r2SCAN with HSE06 band edges gives Mg deposited on a-SiO2 (remark: a learned potential made the glass; doubtful) a hole Schottky barrier of 5.874 eV.
HSE06 + spin-orbit coupling gives the junction between AlGaP (Al fraction 0.75) and GaP grown on GaP(001) a conduction-band offset (GaP minus Al0.75Ga0.25P) of 0.454 eV, a valence-band offset (Al0.75Ga0.25P minus GaP) of -0.442 eV, a theoretical band gap E_g of Al0.75Ga0.25P of 2.206 eV and a theoretical band gap E_g of GaP of 2.218 eV.